Simulation summary

formula	case	functional	result
aqueous [B(C6H4O2)(OH)2]⁻ ion	tetrahedral, singlet, ligand bound by 2 phenolic O; ligand, in any protonation state: catecholate	ωB97M-V/SMD//B3LYP-D4 with no outer waters	intrinsic atomic orbital charge on B 0.91 e; intrinsic atomic orbital charge on the catecholate ligand -1.05 e; mean intrinsic atomic orbital charge per hydroxide ligand -0.43 e; intrinsic atomic orbital charge on the most positive H 0.393 e
[B(OH)3]⁰(aq)	trigonal planar, singlet	ωB97M-V/SMD//B3LYP-D4 with no outer waters	intrinsic atomic orbital charge on B 1.02 e; mean intrinsic atomic orbital charge per hydroxide ligand -0.34 e; intrinsic atomic orbital charge on the most positive H 0.425 e